{"formula": "CH3OH(ads) on TiN(100) with N/Ti termination", "xc": "RPBE//rev-vdW-DF2", "remark": "the same calculation in rev-vdW-DF2 missed its lab check", "surface binding energy of the adsorbate, Eb (negative if bound) [eV]": -0.14, "formation energy w.r.t. CH4(g) + H2O(g) + H2(g) [eV]": 1.14}
{"formula": "atomic O adsorbed on fluorinated bixbyite In2O3(111), with 10.1 F per nm²", "case": "coverage 0.56 per nm²", "xc": "ωB97M-V//r²SCAN+rVV10", "remark": "not checked against measurements; one of several forms of this termination; a bond of the surface opens", "adsorption energy, negative when adsorption is favourable [eV]": -1.64, "adsorption energy relative to ½ O2 [eV]": 1.03}
{"formula": "additional CO on Ru(10-15) already covered with 8.9 CO/nm²", "case": "1.35 nm² surface supercell", "xc": "rev-vdW-DF2", "remark": "this method missed its lab check on clean surfaces; the layer rearranges into a higher form than its reference, and a lower one may exist; the search may have missed a lower arrangement of the layer", "surface binding energy of the adsorbate, Eb (negative if bound) [eV]": -1.76, "adsorption energy penalty vs. the clean surface (positive = weaker binding) [eV]": 0.41}
{"formula": "HfCl4/α-quartz SiO2(0001) (9.7 F nm⁻²)", "case": "molecular adsorbate, areal density 0.70 nm⁻²", "xc": "RPBE-D3//r²SCAN+rVV10", "remark": "not checked against measurements", "adsorption energy, negative when adsorption is favourable [eV]": -0.28}
{"formula": "adsorbed GeH4 on a fluorinated monoclinic HfO2 (-111) surface carrying 18.3 F atoms per nm²", "case": "molecular adsorbate, areal density 0.76 nm⁻²", "xc": "rev-vdW-DF2//r²SCAN+rVV10", "remark": "not checked against measurements; the surface is metastable, as it has a lower form", "adsorption energy, negative when adsorption is favourable [eV]": -0.22}
{"formula": "CO adsorbed on a bare AlN(10-10) slab", "case": "molecular adsorbate, areal density 1.08 nm⁻²", "xc": "rev-vdW-DF2//r²SCAN+rVV10", "remark": "not checked against measurements", "adsorption energy, negative when adsorption is favourable [eV]": -0.85}
{"formula": "Hacac/Ir(211) adsorption system", "case": "Hacac: acetylacetone (enol)", "xc": "optB88-vdW//rev-vdW-DF2", "remark": "the same calculation in rev-vdW-DF2 missed its lab check", "surface binding energy of the adsorbate, Eb (negative if bound) [eV]": -2.27, "formation energy w.r.t. CH4(g) + H2O(g) + H2(g) [eV]": 2.96}
{"formula": "PH3 on 1 ML H-capped 4H-SiC(0001) (one H atop each top Si)", "case": "molecular adsorbate, areal density 1.02 nm⁻²", "xc": "RPBE-D3//r²SCAN+rVV10", "remark": "not checked against measurements", "adsorption energy, negative when adsorption is favourable [eV]": -0.15}
{"formula": "dicobalt hexacarbonyl tert-butylacetylene adsorbed on bare Si(100), with buckled dimers (p(2×2))", "case": "molecular adsorbate, areal density 0.42 nm⁻²", "xc": "RPBE-D3//r²SCAN+rVV10", "remark": "the same calculation in r2SCAN+rVV10 missed its lab check; partly dissociated, with a bond stretched by over 18%", "adsorption energy, negative when adsorption is favourable [eV]": -1.60}
{"formula": "WCl6 adsorbed on amorphous Al2O3 with 7.2 OH per nm²", "case": "coverage 0.90 per nm², intact", "xc": "ωB97M-V//r²SCAN+rVV10", "remark": "not checked against measurements; one small patch, and a learned potential made the glass; the surface is metastable, as it has a lower form; a bond of the surface opens", "adsorption energy, negative when adsorption is favourable [eV]": -0.84}
{"formula": "HCHO(ads) on HfN(100) with Hf/N termination", "xc": "rev-vdW-DF2", "remark": "this method missed its lab check; the program warned about an electronic state", "surface binding energy of the adsorbate, Eb (negative if bound) [eV]": -2.37, "formation energy w.r.t. CH4(g) + H2O(g) + H2(g) [eV]": -0.03}
{"formula": "MeOH adsorbed on bare NiAl(110)", "case": "coverage 1.08 per nm², intact", "xc": "rev-vdW-DF2", "remark": "the same calculation in r2SCAN+rVV10 missed its lab check", "adsorption energy, negative when adsorption is favourable [eV]": -0.72}
{"formula": "HCl on Co(0001)", "xc": "r²SCAN+rVV10//rev-vdW-DF2", "remark": "the same calculation in rev-vdW-DF2 missed its lab check", "surface binding energy of the adsorbate, Eb (negative if bound) [eV]": -0.30}
{"formula": "C2H6 adsorbed on amorphous Si3N4 with 4.3 NH2 and 4.3 NH per nm²", "case": "molecular adsorbate, areal density 0.86 nm⁻²", "xc": "RPBE-D3//r²SCAN+rVV10", "remark": "not checked against measurements; one small patch, and a learned potential made the glass; the surface is metastable, as it has a lower form", "adsorption energy, negative when adsorption is favourable [eV]": -0.33}
{"formula": "CH3NH2/RhSi(011) (MnP-type, Si-terminated, axes b < a < c)", "xc": "r²SCAN+rVV10//rev-vdW-DF2", "remark": "the same calculation in rev-vdW-DF2 missed its lab check", "surface binding energy of the adsorbate, Eb (negative if bound) [eV]": -1.62, "formation energy w.r.t. CH4(g) + NH3(g) + H2(g) [eV]": -0.47}
{"formula": "EtOH adsorbed on bare GaN(10-10)", "case": "molecular adsorbate, areal density 1.01 nm⁻²", "xc": "rev-vdW-DF2//r²SCAN+rVV10", "remark": "not checked against measurements; at best metastable, as a reacted form is lower in r2SCAN+rVV10", "adsorption energy, negative when adsorption is favourable [eV]": -1.58}
{"formula": "SiH3(NMe2) adsorbed on bare anatase TiO2(101)", "case": "molecular adsorbate, areal density 0.86 nm⁻²", "xc": "ωB97M-V//r²SCAN+rVV10", "remark": "not checked against measurements", "adsorption energy, negative when adsorption is favourable [eV]": -1.23}
{"formula": "atomic Cl adsorbed on Al-terminated θ-CuAl2(001) precovered with 2.7 Al per nm²", "case": "1.46 nm² surface supercell", "xc": "rev-vdW-DF2", "remark": "this method missed its lab check on clean surfaces", "surface binding energy of the adsorbate, Eb (negative if bound) [eV]": -4.21, "adsorption energy penalty vs. the clean surface (positive = weaker binding) [eV]": -0.31}
{"formula": "SiF4 adsorbed on Ni-terminated δ-Ni2Si(100) (axes b < a < c)", "xc": "optB88-vdW//rev-vdW-DF2", "remark": "the same calculation in rev-vdW-DF2 missed its lab check", "surface binding energy of the adsorbate, Eb (negative if bound) [eV]": -0.34, "formation energy w.r.t. HF(g) + SiH4(g) + H2(g) [eV]": -5.69}
{"formula": "MoF6 adsorbed on a-Si2N2O (1.7 NH2 nm⁻², 3.4 OH nm⁻², 3.4 NH nm⁻²)", "case": "molecular adsorbate, areal density 0.85 nm⁻²", "xc": "HSE06-D3//r²SCAN+rVV10", "remark": "not checked against measurements; one small patch, and a learned potential made the glass; the surface is metastable, as it has a lower form", "adsorption energy, negative when adsorption is favourable [eV]": -0.61}
{"formula": "SF6 adsorbed on bare bixbyite Y2O3(111)", "case": "coverage 0.52 per nm², intact", "xc": "RPBE-D3//r²SCAN+rVV10", "remark": "not checked against measurements; at best metastable, as a reacted form is lower in r2SCAN+rVV10", "adsorption energy, negative when adsorption is favourable [eV]": -0.28}
{"formula": "MoOCl4 adsorbed on Mo(110) precovered with 8.0 Cl per nm²", "case": "1.12 nm² cell", "xc": "rev-vdW-DF2", "remark": "this method missed its lab check on clean surfaces; the layer rearranges into a higher form than its reference, and a lower one may exist; an adsorbed state may be short-lived", "surface binding energy of the adsorbate, Eb (negative if bound) [eV]": -1.33}
{"formula": "AlMe2Cl adsorbed on bare zinc-blende ZnS(110)", "case": "molecular adsorbate, areal density 0.82 nm⁻²", "xc": "HSE06-D3//r²SCAN+rVV10", "remark": "the same calculation in r2SCAN+rVV10 missed its lab check; counts from the monomer, though the vapour can be largely dimers", "adsorption energy, negative when adsorption is favourable [eV]": -1.76}
{"formula": "C2H6/θ-TaN(0001) with a full monolayer of NH on the next-layer N positions", "case": "molecular adsorbate, areal density 1.12 nm⁻²", "xc": "vdW-DF2", "remark": "not checked against measurements; an idealized termination", "adsorption energy, negative when adsorption is favourable [eV]": -0.23}
{"formula": "O3 adsorbed on Si0.5Ge0.5(100) with OH on the Si and H on the Ge of each dimer, on alternate sides of the row", "case": "molecular adsorbate, areal density 0.82 nm⁻²", "xc": "r²SCAN+rVV10", "remark": "not checked against measurements; the gap nearly closes, so it's sensitive to the cell and method; one random arrangement of the alloy; at best metastable, as a reacted form is lower in r2SCAN+rVV10; a bond of the surface opens", "adsorption energy, negative when adsorption is favourable [eV]": -1.19}
{"formula": "GeH4/NiSi(010) adsorption system, bare substrate, Pnma axes with b < a and b < c", "case": "molecular adsorbate, areal density 0.89 nm⁻²", "xc": "rev-vdW-DF2", "remark": "not checked against measurements; partly dissociated, with a bond stretched by over 18%; the thin slab distorts; the surface is metastable, as it has a lower form; at best metastable, as a reacted form is lower in r2SCAN+rVV10", "adsorption energy, negative when adsorption is favourable [eV]": -0.71}
{"formula": "CH2NH on the Si/Ti-terminated C54 TiSi2(131) surface (a < b < c setting)", "xc": "r²SCAN+rVV10//rev-vdW-DF2", "remark": "the same calculation in rev-vdW-DF2 missed its lab check", "surface binding energy of the adsorbate, Eb (negative if bound) [eV]": -2.44, "formation energy w.r.t. CH4(g) + NH3(g) + H2(g) [eV]": 0.24}
{"formula": "trimethyl(pyrrolidino)silane adsorbed on bare α-MoO3(010)", "case": "molecular adsorbate, areal density 0.77 nm⁻²", "xc": "HSE06-D3//r²SCAN+rVV10", "remark": "not checked against measurements; the program warned about an electronic state; the gap nearly closes, so it's sensitive to the cell and method; at best metastable, as a reacted form is lower in r2SCAN+rVV10", "adsorption energy, negative when adsorption is favourable [eV]": -0.62}
{"formula": "GeCl4 adsorbed on hydroxylated m-ZrO2(-111), 4.5 bridging OH nm⁻²", "case": "molecular adsorbate, areal density 0.75 nm⁻²", "xc": "RPBE-D3//r²SCAN+rVV10", "remark": "not checked against measurements; a bond of the surface opens", "adsorption energy, negative when adsorption is favourable [eV]": -1.37}
{"formula": "CH3NCH2(ads) on IrAl(110) with Al/Ir termination", "xc": "optB88-vdW//rev-vdW-DF2", "remark": "the same calculation in rev-vdW-DF2 missed its lab check", "surface binding energy of the adsorbate, Eb (negative if bound) [eV]": -1.61, "formation energy w.r.t. CH4(g) + NH3(g) + H2(g) [eV]": 1.44}
{"formula": "Ga(CH3)3/GaAs(110) (clean surface)", "case": "molecular adsorbate, areal density 0.74 nm⁻²", "xc": "RPBE-D3//r²SCAN+rVV10", "remark": "the same calculation in r2SCAN+rVV10 missed its lab check; at best metastable, as a reacted form is lower in r2SCAN+rVV10", "adsorption energy, negative when adsorption is favourable [eV]": -0.73}
{"formula": "CH3CHNH on Rh(111)", "xc": "rev-vdW-DF2", "remark": "this method missed its lab check", "surface binding energy of the adsorbate, Eb (negative if bound) [eV]": -1.63, "formation energy w.r.t. CH4(g) + NH3(g) + H2(g) [eV]": 1.10}